First-principles data

Task: estimate the r²SCAN+SOC result for FeRhS4 in P21/c.
Answer: mean density of states in a window of roughly ±0.4 eV centred on EF 0.634 states/eV per atom

Task: estimate the HSE06 hybrid DFT result for La₂FeGe₄ in Amm2, #38.
Answer: mean density of states in a window of roughly ±0.4 eV centred on EF 0.288 states/eV per atom, DOS spin polarization near EF -7.14 % and max. atomic spin moment ms 2.653 Bohr magnetons

Q: What does r²SCAN+SOC give for vanadium substituting for W (6-fold site) in W₂Mo₄C₅Si in P3m1, #156 (x_V = 16.7%)?
A: The mean density of states in a window of roughly ±0.4 eV centred on EF is 0.347 states/eV per atom.

Q: What does DFT (PBEsol) give for ordered PtGe₀.₅Si₀.₅ in Pmc2₁, #26?
A: The mean density of states in a window of roughly ±0.4 eV centred on EF is 0.260 states/eV per atom, the G_VRH is 67.99 GPa, the Hill Young's modulus EH is 181.1 GPa, the Poisson's ratio νH in the Hill approximation is 0.332, the longitudinal acoustic velocity (polycrystalline average) is 4.538 km/s and the aggregate shear-wave velocity VS is 2.277 km/s.

Task: estimate the AM05 result for a neutral Cu-on-Zr antisite in ZrAuCu4 in F-43m (24-atom cell).
Answer: mean density of states in a window of roughly ±0.4 eV centred on EF 0.457 states/eV per atom

Q: What does r²SCAN+rVV10 give for Sc substituting for Hf (ScHf) (13-fold site) in Hf₆RhSn₂ in P6̄2m, #189 (substituted fraction x = 1/18)?
A: The mean density of states in a window of roughly ±0.4 eV centred on EF is 0.755 states/eV per atom.

Q: What does BEEF-vdW give for neutral O at an interstitial site (Oᵢ) in LiPdH in P4/mmm, #123 (periodic cell with 48 atoms)?
A: The mean density of states in a window of roughly ±0.4 eV centred on EF is 0.145 states/eV per atom.

Task: estimate the HISS result for Al substituting for Si (AlSi) in Sc₃Si₂ in P4/mbm, #127 (substituted fraction x = 1/12).
Answer: mean density of states in a window of roughly ±0.4 eV centred on EF 0.548 states/eV per atom